Simulation summary

amorphous InGaZnO4, Ga atom (neighbours O at 1.86, 1.89, 1.94, 2.07 and 2.08 Å; nearest metal Ga at 3.05 Å; 2.65 Å from the defect) at interstitial H (charge +1; as a hydroxyl; nearest metals Ga at 2.4 Å, Ga at 2.7 Å, Zn at 2.7 Å, Ga at 2.8 Å and Ga at 3.2 Å); DFT (r2SCAN) (remark: such values missed their lab check; a learned potential made the glass; includes a lasting rearrangement of the glass; the sign means little, as η is near 1); NQCC C_Q for Ga-71 30.4 MHz; asymmetry parameter η of the electric field gradient tensor 0.92